{"compound": "FrClF4", "space_group": "Immm", "method": "r2SCAN shifted to the HSE06 gap", "direct absorption onset at α = 1 μm⁻¹ [eV]": 5.84, "calculated onset energy in excess of the band gap Eg [eV]": 0.31, "direct absorption onset at α = 10 μm⁻¹ [eV]": 6.45, "coefficient of direct absorption for 589 nm light [per μm]": 0.00, "η_max of an ideal 0.5 μm thick solar cell (direct transitions only) [%]": 0.0}
{"compound": "C7H5FO2", "space_group": "P21/c", "method": "r2SCAN+rVV10 shifted to the HSE06 gap", "direct absorption onset at α = 1 μm⁻¹ [eV]": 4.48, "calculated onset energy in excess of the band gap Eg [eV]": 0.14, "direct absorption onset at α = 10 μm⁻¹ [eV]": 4.59, "coefficient of direct absorption for 589 nm light [per μm]": 0.00, "η_max of an ideal 0.5 μm thick solar cell (direct transitions only) [%]": 0.0}
{"compound": "Pb2I3Br", "space_group": "P63mc", "method": "r2SCAN+rVV10 shifted to the HSE06 gap", "direct absorption onset at α = 1 μm⁻¹ [eV]": 3.23, "calculated onset energy in excess of the band gap Eg [eV]": 0.27, "direct absorption onset at α = 10 μm⁻¹ [eV]": 3.80, "coefficient of direct absorption for 589 nm light [per μm]": 0.00, "η_max of an ideal 0.5 μm thick solar cell (direct transitions only) [%]": 3.1}
{"compound": "Na4Sn3F10", "space_group": "C2/c", "method": "r2SCAN shifted to the HSE06 gap", "direct absorption onset at α = 1 μm⁻¹ [eV]": 4.65, "calculated onset energy in excess of the band gap Eg [eV]": 0.43, "direct absorption onset at α = 10 μm⁻¹ [eV]": 4.80, "coefficient of direct absorption for 589 nm light [per μm]": 0.00, "η_max of an ideal 0.5 μm thick solar cell (direct transitions only) [%]": 0.0}
{"compound": "NbOF3", "space_group": "P212121", "method": "r2SCAN shifted to the HSE06 gap", "direct absorption onset at α = 1 μm⁻¹ [eV]": 5.43, "calculated onset energy in excess of the band gap Eg [eV]": 0.02, "direct absorption onset at α = 10 μm⁻¹ [eV]": 5.45, "coefficient of direct absorption for 589 nm light [per μm]": 0.00, "η_max of an ideal 0.5 μm thick solar cell (direct transitions only) [%]": 0.0}
{"compound": "C18H16O3", "space_group": "P-1", "method": "r2SCAN+rVV10 shifted to the HSE06 gap", "direct absorption onset at α = 1 μm⁻¹ [eV]": 4.21, "calculated onset energy in excess of the band gap Eg [eV]": 0.01, "direct absorption onset at α = 10 μm⁻¹ [eV]": 4.24, "coefficient of direct absorption for 589 nm light [per μm]": 0.00, "η_max of an ideal 0.5 μm thick solar cell (direct transitions only) [%]": 0.0}
{"compound": "KBS4O14", "space_group": "Cc", "method": "r2SCAN shifted to the HSE06 gap", "direct absorption onset at α = 1 μm⁻¹ [eV]": 8.45, "calculated onset energy in excess of the band gap Eg [eV]": 0.59, "direct absorption onset at α = 10 μm⁻¹ [eV]": 9.04, "coefficient of direct absorption for 589 nm light [per μm]": 0.00, "η_max of an ideal 0.5 μm thick solar cell (direct transitions only) [%]": 0.0}
{"compound": "AgMoO2(AsO4)", "space_group": "P212121", "method": "r2SCAN shifted to the HSE06 gap", "direct absorption onset at α = 1 μm⁻¹ [eV]": 3.46, "calculated onset energy in excess of the band gap Eg [eV]": 0.09, "direct absorption onset at α = 10 μm⁻¹ [eV]": 3.63, "coefficient of direct absorption for 589 nm light [per μm]": 0.00, "η_max of an ideal 0.5 μm thick solar cell (direct transitions only) [%]": 1.5}